Computed values

formula & system & functional & remark & energetically favored charge state across the whole bandgap of monolayer (ML) WSe2 [e] \\
\hline
Se vacancy with added O close to the interface between amorphous Al2O3 and the underlying monolayer WSe2 & at a depth of 1.6 Å in single-layer WSe2 from interface 1 & TASK & one site in one model; shallow levels aren't counted & 0.00 \\